First-principles data

ZrTa$_{2}$N(110) surface (space group P4/nmm)
functional: r²SCAN
workfunction: 3.99 eV

Ti$_{2}$ReHg(110) surface (space group Fm$\bar{3}$m)
functional: r²SCAN+rVV10
workfunction: 4.62 eV

C16 Zr$_{2}$Ni(312) surface (space group I4/mcm), ISPIN = 1
functional: r²SCAN
workfunction: 3.75 eV

Co$_{3}$Ni$_{8}$(31$\bar{2}$) surface (space group C2/m)
functional: r²SCAN
workfunction: 4.95 eV

Fe5Co2 (space group R-3m), (10-17) surface
functional: r²SCAN
workfunction: 4.92 eV

Pr3GaTe2 (space group C2/m), (131) surface
functional: r²SCAN+rVV10
workfunction: 3.52 eV

SrMg$_{4}$Ni(102) surface (space group Pmma), ISPIN = 1
functional: r²SCAN
workfunction: 3.10 eV

YHfN2 (space group R-3m), (10-17) surface
functional: r²SCAN
workfunction: 2.59 eV

LiCu$_{6}$(0001) surface (space group R$\bar{3}$)
functional: r²SCAN
workfunction: 4.36 eV

CaCu5-type SrCu5 (space group P6/mmm), (11-21) surface
functional: r²SCAN+rVV10
workfunction: 3.38 eV

Dy11Ni4In9 (space group Cmmm), (110) surface, no spin
functional: r²SCAN
workfunction: 3.39 eV

Fe$_{8}$Al$_{2}$Ge(51$\bar{1}$) surface (space group C2/m)
functional: r²SCAN
workfunction: 4.66 eV

FeZn (space group P4/mmm), (100) surface
functional: r²SCAN
workfunction: 4.24 eV

Er$_{2}$Fe$_{3}$Al(0001) surface (space group R$\bar{3}$m)
functional: r²SCAN
workfunction: 3.16 eV

Cr$_{5}$Se$_{8}$(20$\bar{1}$) surface (space group C2/m)
functional: r²SCAN
workfunction: 5.64 eV

Ni$_{2}$Zn$_{3}$Ge(100) surface (space group Fd$\bar{3}$m), ISPIN = 1
functional: r²SCAN
workfunction: 4.37 eV